{"formula": "YPbPSe", "sg": "P4/mmm", "case": "fixed YPbPS cell", "xc": "DFT-PBE", "calculated Eg [eV]": 0.0}